First-principles data

| Crystal | System | Theory | Remark | Anion vertical detachment energy [eV] |
|---|---|---|---|---|
| gaseous YCp | name: (cyclopentadienyl)yttrium | ωB97M-V//ωB97X-D3(BJ) | not checked against measurements | 0.28 |
| gaseous WS | name: tungsten monosulfide | ωB97M-V//ωB97X-D3(BJ) | not checked against measurements; a ground state's spin is unsure; spin-contaminated | 1.73 |
| gaseous RuOF | name: fluorooxoruthenium | CCSD(T)//ωB97X-D3(BJ) | not checked against measurements; a ground state's spin is unsure; spin-contaminated | 2.73 |
| gaseous NiO2 | name: nickel dioxide | PBE0-D3(BJ)//ωB97X-D3(BJ) | not checked against measurements; the double hybrid and the other functionals disagree; a ground state's spin is unsure | 3.20 |